DFT results

[transition-state theory with Eckart tunneling on ωB97M-V//ωB97X-D3(BJ)] exchange reaction WF6(g) + SiH2Cl2(g) → WHF5(g) + SiHCl2F(g) (remark: not checked against measurements): log10(k_∞/k_coll) at 100 °C = -19.9, log10(k_∞/k_coll) at 200 °C = -16.8, log10(k_∞/k_coll) at 300 °C = -14.8, log10(k_∞/k_coll) at 400 °C = -13.4
[transition-state theory on r²SCAN+rVV10] Mo (110), bare, tetrakis(dimethylamido)hafnium adsorbed on a full inhibitor layer of aniline (bound by aniline → C6H6N* + ½ H2; 2.6 per nm²), less one molecule per cell,, 1.54 nm² cell (remark: not checked against measurements; with estimated vibrations): Arrhenius activation energy of molecular desorption at 250 °C = 1.00 eV, log10 A (s⁻¹), molecular desorption, 250 °C = 19.1, common logarithm of k_des in s⁻¹ for the molecularly adsorbed species leaving intact at 150 °C = 7.2, common logarithm of k_des in s⁻¹ for the molecularly adsorbed species leaving intact at 250 °C = 9.5, common logarithm of k_des in s⁻¹ for the molecularly adsorbed species leaving intact at 350 °C = 11.0
[r²SCAN] amorphous In-Ga-Zn oxide (In:Ga:Zn = 5:1:6), O atom (bonded to 2 In and 2 Zn; 3.07 Å from the defect) at an O vacancy holding one H (charge -1; as H on metal; the missing O was bonded to 2 In and 2 Zn; nearest metals In at 1.6 Å, In at 1.9 Å, In at 2.5 Å, Zn at 2.5 Å and Zn at 2.8 Å) (remark: not checked against measurements; a learned potential made the glass; it may ionize in a larger cell; metals trap two of the electrons, and in HSE06 such forms are almost never as stable as charge +1; includes a lasting rearrangement of the glass; without the cell's charged background, about 0.2 eV higher per unit of positive charge; with the core hole its sign may differ): O 1s binding energy shift in the initial-state approximation, relative to the O mean in the pristine film = 0.18 eV, initial-state ΔBE(O 1s) vs. the same atom without the defect = 0.11 eV
[PBE0-D3(BJ)//ωB97X-D3(BJ)] the gas-phase dissociative electron attachment e⁻ + ZnCpEt → ZnEt⁻ + Cp (remark: not checked against measurements): thermochemical threshold E_th(0 K) = 2.23 eV
[LAK on r²SCAN geometries] amorphous mixed oxide of indium, gallium and zinc in the atomic proportions 4:1:1, metal with a share of the trapped electrons at an O vacancy (charge 0) (remark: such values missed their lab check, which had only other elements; a learned potential made the glass; some sites may ionize in a larger cell; some sites aren't minima in HSE06; some sites include a lasting rearrangement of the glass): mean absolute ¹¹⁵In NQCC (C_Q) for 16 sites occupied by In = 236 MHz, minimum magnitude of the ¹¹⁵In quadrupolar coupling constant C_Q over 16 In sites = 112 MHz, max abs(C_Q) for ¹¹⁵In over 16 sites where that atom is In = 329 MHz, 1σ variation over 16 In sites in the unsigned ¹¹⁵In NMR quadrupolar coupling C_Q = 65 MHz, absolute value of C_Q(¹¹⁵In), averaged over the 11 sites with 4-fold oxygen coordination = 256 MHz, absolute value of C_Q(¹¹⁵In), averaged over the 3 sites with 5-fold oxygen coordination = 195 MHz
[LAK on r²SCAN geometries] amorphous In-Ga oxide (In:Ga = 3:1), O atom (bonded to 3 In; 3.87 Å from the defect) at interstitial H (charge +1; as a hydroxyl; nearest metals In at 2.5 Å, In at 2.6 Å, In at 2.8 Å, In at 2.9 Å and In at 2.9 Å) (remark: such values missed their lab check; a learned potential made the glass): nuclear quadrupole coupling constant C_Q of ¹⁷O = 5.45 MHz
[RPBE//r²SCAN+rVV10] Pt (111), bare, full inhibitor layer of trimethoxy(propyl)silane (bound by Si(nPr)(OMe)3 → SiC6H15O3* + ½ H2), 1.67 nm² cell, 1.8 molecules per nm² (remark: r2SCAN+rVV10 missed its lab check on layers' densities and losses): average ΔE of reaction per molecule = 1.58 eV, reaction energy for reinstating the most weakly bound molecule in the layer = 1.90 eV
[HSE06] zinc-blende GaAs (space group F-43m), O on As's site next to interstitial H, in its lowest form at each charge: ΔE^f (q = +2, E_F = E_v, hydrostatic, ΔV/V_0 = -1.5%) = 68 meV, ΔE^f (q = +2, E_F = E_v, hydrostatic, ΔV/V_0 = +1.5%) = -71 meV, ΔE_f at -2% biaxial strain in the (001) plane, lowest-energy defect orientation, q = +2, E_F = E_VBM = 125 meV, ΔE_f at +2% biaxial strain in the (001) plane, lowest-energy defect orientation, q = +2, E_F = E_VBM = 90 meV, E_form(ε = -1%) − E_form(ε = 0), uniaxial σ ∥ [110], q = +2, E_F = E_V, lowest-energy orientation = 77 meV, E_form(ε = +1%) − E_form(ε = 0), uniaxial σ ∥ [110], q = +2, E_F = E_V, lowest-energy orientation = 24 meV
[scalar-relativistic ωB97M-V] isolated Al⁰–Kr⁰ atom pair, lowest electronic state found, spin-unrestricted (remark: unlike r2SCAN's): number of unpaired electrons (n_α − n_β) at r = 0.3 Å = 3, number of unpaired electrons (n_α − n_β) at r = 0.5 Å = 1
[rev-vdW-DF2] reaction SiH3N(CH3)2* → SiH2N(CH3)2* + H* on Ni-terminated δ-Ni2Si(100) (axes b < a < c) precovered with 1.3 iPr-amd per nm², 1.57 nm² cell, iPr-amd: N,N'-diisopropylacetamidinate (remark: this method missed its lab check on clean surfaces' barriers; the layer rearranges into a higher form than its reference, and a lower one may exist): saddle-point energy with respect to the gaseous reactant = -1.47 eV
[r²SCAN+rVV10 with HSE06 band edges] 2H-molybdenum ditelluride, Hf dopant on a Mo site (Hf(Mo)), with the pure elements as reservoirs (remark: not checked against measurements): formation energy with the Fermi level at midgap = -0.98 eV, favored charge state for the Fermi level at the gap center = -1 e
[PBEsol on rescaled r²SCAN geometries] palladium (space group Fm-3m), O–vacancy complex, vacancies in equilibrium, under 1 bar each of H2O and H2, if no compound forms (remark: not checked against measurements; run without spin, though r2SCAN would give the crystal moments): log₁₀ solubility of O (O/host atomic ratio) at 100 °C = -50.5, log₁₀ solubility of O (O/host atomic ratio) at 400 °C = -28.5, log₁₀ solubility of O (O/host atomic ratio) at 800 °C = -18.1
[rev-vdW-DF2] H2O2 adsorbed on the clean Ir(111) surface, coverage 0.98 per nm², intact (remark: at best metastable, as a reacted form is lower in r2SCAN+rVV10): shortest O-Ir bond length between adsorbate and surface = 2.24 Å
[HSE06 ΔSCF on r²SCAN geometries] amorphous InGaZnO4 of low density (5.53 g/cm³), Zn atom (neighbours O at 1.87, 1.94, 2.01 and 2.14 Å; nearest metal Ga at 2.90 Å), defect-free, quenched sample 6 (remark: not checked against measurements; a learned potential made the glass): Zn 2p binding energy relative to the average for zinc in the defect-free film = 0.35 eV
[r²SCAN+rVV10] Cl/NiSi(010) (coverage 0.9 atoms nm⁻², clean starting surface, Pnma cell with b shortest), reaction 1/2 Cl2(g) → Cl(surface), 1.13 nm² cell (remark: not checked against measurements; the starting surface has a lower form): cumulative average reaction energy up to this coverage, starting from zero = -2.60 eV
[ωB97M-V//r²SCAN+rVV10] amorphous WO3 with 4.1 OH per nm² (a model of tungsten's native oxide), reaction MoOF4 → MoOF3* + F*, 1.46 nm² cell (remark: r2SCAN+rVV10 missed its lab check on barriers; one patch of a glass that a learned potential made; other bonds change too): activation barrier relative to the adsorbed state = 0.52 eV, transition-state level, with the zero of energy at the separated reactants = -0.51 eV
[r²SCAN with semicore states] amorphous In2O3, O atom (bonded to 4 In at 2.08 to 2.54 Å), defect-free, quenched sample 3 (remark: such values missed their lab check; a learned potential made the glass): nuclear quadrupole coupling constant C_Q of ¹⁷O = 3.24 MHz
[r²SCAN] substitutional Ru on the W site in amorphous W4N, mean over sites (remark: a learned potential made the glass): Bader charge of Ru = -0.61 e, volume assigned to ruthenium by Bader partitioning of the charge density = 16.6 Å³, local magnetic moment of Ru = 0.0 Bohr magnetons, NN distance around Ru = 2.34 Å
[ωB97X-D3(BJ)] gaseous Ir(acac)(C4H6), name: (acetylacetonato)(butadiene)iridium: distance from central Ir to ligand O = 2.048 Å, distance from the Ir centre to the nearest ligand C atom = 2.072 Å, longest center-to-ligand Ir–C distance = 2.100 Å, C4H6-Ir-O angle = 136 degrees, O-Ir-O bond angle = 88 deg
[ωB97M-V/C-PCM//B3LYP-D4] the aqueous cleavage of the Si-C bond of Si(CH2SiH3)F2-CH2SiH3 (a cluster model of SiC or SiCO) by water, 3 further explicit waters, in pure water, direct path with no adduct (remark: this method missed its lab check): complexation free energy at 25 °C (reactant complex minus separated reactants) = 29.9 kJ mol⁻¹, Gibbs energy of the transition state relative to the separated reactants (Si-O forms, Si-C breaks and 4 H transfers, 25 °C) = 176.1 kJ/mol, Gibbs free energy change from the separated reactants to the product complex at 25 °C = -62.9 kJ mol⁻¹
[CCSD(T)//ωB97X-D3(BJ)] the gas-phase dissociation NMe → N + CH3 (remark: not checked against measurements): bond strength (BDE, 0 K) = 3.00 eV
[r²SCAN] amorphous mixed oxide of indium, gallium and zinc in the atomic proportions 2:1:1, O atom (bonded to 1 In, 2 Ga and 1 Zn; 3.89 Å from the defect) at interstitial H (charge -1; as a hydroxyl; nearest metals In at 2.6 Å, In at 2.7 Å, Zn at 2.8 Å, Ga at 2.8 Å and Zn at 3.2 Å) (remark: such values missed their lab check; a learned potential made the glass; it may ionize in a larger cell; metals trap two of the electrons, and in HSE06 such forms are almost never as stable as charge +1): nuclear quadrupole coupling constant C_Q of ¹⁷O = -3.17 MHz, quadrupolar asymmetry parameter η_Q = 0.82
[r²SCAN-D4//ωB97X-D3(BJ)] gas-phase electron-impact dissociative ionization MoH2Cl3 + e⁻ → Cl⁺ + MoH2Cl2 + 2e⁻ (remark: not checked against measurements): thermochemical threshold E_th(0 K) = 16.41 eV
[ωB97M-V/SMD//B3LYP-D4 with no outer waters] aqueous conversion of [CeF2(H2O)6]⁺ (dodecahedral, doublet) to [CeF2(H2O)4]⁺ (octahedral, doublet), balanced by liquid water (remark: not checked against measurements): standard free energy change ΔG° at 25 °C = -0.7 kJ mol⁻¹
[scalar-relativistic CCSD(T)] an isolated pair of neutral Ti and Zr atoms, lowest electronic state found, spin-unrestricted (remark: less sure, as one determinant describes the pair poorly; unlike r2SCAN's): number of unpaired electrons (n_α − n_β) at r = 1.6 Å = 2
[PBEsol] Mo3Al (space group Pm-3n), antisite mixing between the sublattices, long-range order parameter 0.89, where 1 is ordered and 0 random: atomic RMSD from ideal lattice sites = 0.02 Å, largest principal strain against the perfect crystal at equal volume (in any cell, uncertain by up to 2 points) = 0.1 %
[r²SCAN+rVV10//rev-vdW-DF2] *NC(O)O → *CO2 + *N over Cu(111) (remark: the same calculation in rev-vdW-DF2 missed its lab check): reaction barrier measured from the adsorbed reactant = 0.56 eV
[r²SCAN+rVV10] a-SiN:H ([H] = 20 at.%, cell composition Si44N62H26), reaction Si-H + HBr → Si-Br + H2 of one molecule with one Si-H bond, at one 1.48 Å bond picked for a low transition state, with the attacked Si bonded to H at 1.48, N at 1.74, N at 1.75 and N at 1.78 Å, and the leaving H to 1 Si, with the molecule beside it, before it reacts (remark: the glass is a bond-switching model): Si–H distance (attacked atom to leaving atom) = 1.47 Å, distance of the molecule's bromine atom from the attacked silicon atom = 4.32 Å, Br(molecule)–H(transferred) distance = 1.48 Å, interatomic distance from the departing H to the transferring H = 2.78 Å
[LAK on r²SCAN geometries] amorphous In-Ga-Zn oxide (In:Ga:Zn = 2:3:1), In atom (neighbours O at 2.10, 2.15, 2.20, 2.21, 2.21 and 2.31 Å; nearest metal Ga at 2.88 Å; 4.53 Å from the defect) at an O vacancy (charge +1; the missing O was bonded to 2 In and 1 Ga; nearest metals Ga at 1.6 Å, In at 2.5 Å, In at 2.6 Å, Zn at 2.9 Å and Ga at 2.9 Å) (remark: not checked against measurements; a learned potential made the glass; the isotropic part lacks core polarization; this form is never the stable one in HSE06): A_iso(¹¹⁵In) = 66.3 MHz, ¹¹⁵In A-tensor principal value (smallest by absolute value) = 64.5 MHz, A_mid(¹¹⁵In) (hyperfine principal value of intermediate magnitude) = 64.9 MHz, principal ¹¹⁵In hyperfine coupling constant of greatest magnitude = 69.7 MHz
[r²SCAN] amorphous In-Ga oxide (In:Ga = 1:1), In atom (bonded to 6 O; 3.53 Å from the defect) at interstitial H (charge +1; as a hydroxyl; nearest metals Ga at 2.4 Å, In at 2.7 Å, Ga at 2.8 Å, In at 2.9 Å and In at 3.1 Å) (remark: not checked against measurements; a learned potential made the glass; includes a lasting rearrangement of the glass; without the cell's charged background, about 0.2 eV higher per unit of positive charge; with the core hole its sign may differ): In 1s binding energy shift in the initial-state approximation, relative to the In mean in the pristine film = -0.18 eV, initial-state ΔBE(In 1s) vs. the same atom without the defect = 0.14 eV
[r²SCAN+rVV10] carbon (space group P63/mmc), graphitic structure, in tension along [2-1-10], other stresses relaxed: stored elastic energy at 25% elongation = 1097.6 meV per atom, stored elastic energy at 27.5% elongation = 1254.5 meV per atom, stored elastic energy at 30% elongation = 1410.5 meV per atom, stored elastic energy at 32.5% elongation = 1564.9 meV per atom, stored elastic energy at 35% elongation = 1717.3 meV per atom, stored elastic energy at 37.5% elongation = 1867.1 meV per atom
[harmonic transition-state theory on optB88-vdW//rev-vdW-DF2] step in which surface-bound Al(N(CH3)2)3 and RhCl(CO)2 react to leave Al(N(CH3)2)3Cl and Rh(CO)2 bound to the (110) face of RhAl terminated by aluminum and rhodium (remark: the same calculation in rev-vdW-DF2 missed its lab check on barriers): log10(k_f/s⁻¹) at 200 °C, per site at unit coverages = 0.9, log10(k_f/s⁻¹) at 300 °C, per site at unit coverages = 3.0, log10(k_f/s⁻¹) at 400 °C, per site at unit coverages = 4.5, log10 of the backward rate constant in site⁻¹ s⁻¹ at 300 °C and unit coverages = 0.2